Calculated properties

We ran HSE06 on a C atom occupying an O lattice site complexed with a Cl atom occupying an O lattice site (CO–ClO) in alpha-alumina (R-3c, No. 167) (charge 0, spin 1/2, about C1 symmetry, nucleus: Al with 3 O at 1.76 to 1.87 Å, 1 C at 1.97 Å and 1 Cl at 2.19 Å, 1.97 Å from the atom with the most spin) (remark: the isotropic part lacks core polarization) and found that its ²⁷Al isotropic hyperfine coupling constant is 37.7 MHz and its ²⁷Al dipolar hyperfine coupling b (A∥ = a_iso + 2b) is 5.02 MHz. We ran RPBE on rescaled r2SCAN geometries on P trapped at a vacancy of N in TiAlN₂ (I4₁/amd, No. 141) (remark: not checked against measurements; the small cell strains the interstitial, raising its energy) and found that its log₁₀ cv for 50% P trapping at 100 °C (cv in vacancies per host atom) is -75.8, its log₁₀ cv for 50% P trapping at 400 °C (cv in vacancies per host atom) is -42.0 and its log₁₀ cv for 50% P trapping at 800 °C (cv in vacancies per host atom) is -26.3. When a Ge dangling bond backed by two Si and one Ge near the interface of SiO₂ on relaxed Si₀.₂₅Ge₀.₇₅(001) (1.4 Å into the Si0.25Ge0.75 from interface 1, total charge 0, reaction: Ge• + NH3 → Ge-NH2 + H) is calculated with RPBE (remark: one path at one site in one model; the released atom ends up bonded, not free; an end point may not be fully relaxed; the products have a lower arrangement; not checked against measurements), the backward barrier is 0.55 eV. We ran r2SCAN on a F atom occupying an O lattice site complexed with a vacant Zn site (FO–VZn) in ZnO (zinc oxide) (net magnetization 2 μB (q = +1), 1 μB (q = 0)) (remark: one charge would lose its carrier to a band; depends on the cell's size; such values missed their lab check) and found that its Franck–Condon shift dFC in charge state +1, from the geometry of charge state 0 is 0.24 eV, its Huang–Rhys factor in charge state +1, starting from the geometry of charge state 0 is 4.4, its effective phonon energy ħΩ in charge state +1, along the +1/0 configuration coordinate is 22 meV, its Franck–Condon shift dFC in charge state 0, from the geometry of charge state +1 is 0.24 eV, its Huang–Rhys factor in charge state 0, starting from the geometry of charge state +1 is 4.5 and its effective phonon energy ħΩ in charge state 0, along the +1/0 configuration coordinate is 24 meV.